DFT results

BaCdTiSe4 (P21/m) (+1% biaxial strain in the (100) plane) was studied in EV93 (remark: doubtful), where its conduction-band effective mass equals 2.79 m₀.
CaPdPb4 (Cmcm, #63) was studied in DFT (PBEsol), where its formation energy per atom equals -0.31 eV atom⁻¹.
CaLaMg (I4mm, #107) was studied in HSE06 hybrid DFT, where its calculated E_gap equals 0.00 eV.
SrPbGe2O6 (Fm-3m, #225) (uniaxial [111] strain of +0.75%) was studied in SevenNet-0 (machine-learned potential), where its strain energy equals 0.580 meV atom⁻¹ and its uniaxial normal stress (compression negative) equals 2.118 GPa.
Within r2SCAN meta-GGA, body-centered cubic W (uniaxial [111] strain of -0.75%) is found to have an electronic density of states near the Fermi level (within about 0.2 eV) of 0.390 states/eV per atom, an avg. Fermi velocity vF of 8.459 10⁵ m/s, a strain energy of 1.352 meV atom⁻¹ and a uniaxial normal stress (compression negative) of -3.501 GPa.
CdSc2SnO6 (R3, #146) was studied in r2SCAN meta-GGA (remark: without LO-TO splitting), where its top zone-centre optical mode equals 648 cm^-1.
Within DFT (PBEsol), CoTi2S4 (C2/m, #12) is found to have an electronic density of states near the Fermi level (within about 0.2 eV) of 0.574 states/eV per atom.
Al3NiRu (P3m1, #156) was studied in DFT (PBEsol), where its bulk modulus K equals 147 GPa.
Within DFT (PBEsol), RuCo5Cu2 (P-6m2, #187) (+3.38% shear, axes [11-20] and [0001]) is found to have a total magnetic moment per atom of 0.98 μ_B/atom.
AuAlSe2 (I-42d, #122) was studied in DFT (PBEsol), where its volume equals 23.8 Å³ per atom.
trigonal Se (uniaxial [11-20] strain of +3%) was studied in r2SCAN+D3(BJ), where its conduction-band effective mass equals 0.23 m₀.
In4Al2N5P (P3m1) was studied in rev-vdW-DF2, where its electronic density of states near the Fermi level (within about 0.4 eV) equals 0.093 states/eV per atom.
PbCrF6 (I4/m) was studied in HSEsol, where its largest local spin magnetic moment μ_spin equals 1.751 μ_B.
Within PET-OMat-S (machine-learned potential), Ag8Al3Ga3 (Pm, #6) (Pm chemical order, 58% hetero-pairs) is found to have a formation energy per atom of -0.03 eV atom⁻¹.
Ta5Mn (Cmmm, #65) (under biaxial strain of -4.5% in the (001) plane) was studied in SevenNet-l3i5 (machine-learned potential), where its strain energy equals 32.70 meV atom⁻¹ and its mean in-plane normal stress in the tension-positive convention equals -5.785 GPa.
Within DFT (PBEsol), Sn3SbO4F3 (R3, #146) is found to have a formation energy per atom of -1.66 eV atom⁻¹.